DFT results

Within LAK on r2SCAN+rVV10 geometries, 2H-MoTe$_{2}$ (space group P63/mmc) doped with 1.6×10²¹ cm⁻³ oxygen occupying 6.25% of the tellurium sites (bulk layered crystal, periodic array of neutral dopants, at the undoped r2SCAN+rVV10 lattice, no spin-orbit coupling) (remark: not checked against measurements) is found to have an E$_{c}$(K) − E$_{CBM}$ in the undoped host of 0.172 eV, a change on doping in the energy of the conduction valley at K relative to the band edge of -0.265 eV, a K valley depth below the valence band maximum (undoped host) of 0.025 eV and a change on doping in the depth of the valence valley at K below the valence band edge of 0.321 eV. 2H-MoTe2 (P63/mmc) with Se on 6.25% of the Te sites (1.6×10²¹ cm⁻³) (bulk layered crystal, periodic array of neutral dopants, at the undoped r2SCAN+rVV10 lattice, no spin-orbit coupling) was studied in LAK on r2SCAN+rVV10 geometries (remark: not checked against measurements), where its E$_{c}$(K) − E$_{CBM}$ in the undoped host equals 0.171 eV, its change on doping in the energy of the conduction valley at K relative to the band edge equals -0.046 eV, its K valley depth below the valence band maximum (undoped host) equals 0.025 eV and its change on doping in the depth of the valence valley at K below the valence band edge equals 0.047 eV.